Calculated properties

cubic FeCo(110)/trigonal silicon nitride (10-10) by r2SCAN+rVV10 with HSE06 band edges (remark: this method failed a lab check: a barrier's change between two metals on one substrate) → n-type Schottky barrier height 4.24 eV, p-type Schottky barrier height 1.90 eV
zircon-type zirconium silicate (110) on top of rhombohedral CuRhO2(01-12) by r2SCAN+rVV10 with HSE06 band edges → valence band step from CuRhO2 to ZrSiO4 -3.42 eV, conduction band step from CuRhO2 to ZrSiO4 0.779 eV
cubic potassium chloride (100) on top of tetragonal CdZnTe2(001) [zincblende (100)] by r2SCAN+rVV10 with HSE06 band edges → valence band step from CdZnTe2 to KCl -3.21 eV, conduction band step from CdZnTe2 to KCl 1.85 eV
Fm-3m LaN(100) on Fm-3m NdN(100) by r2SCAN+rVV10 with HSE06 band edges (remark: 4f levels left out) → valence band step from NdN to LaN 0.0158 eV, conduction band step from NdN to LaN 0.162 eV